DFT results

ωB97X-D3(BJ) predicts that the transition state for the gas-phase ligand-exchange reaction SiH3N(CH3)2 + SnCl4 → SiH2ClN(CH3)2 + SnHCl3 (on the singlet potential energy surface) has a Sn-H distance (forming bond) of 1.83 Å and a Sn-H Mayer bond order (forming bond) of 0.50.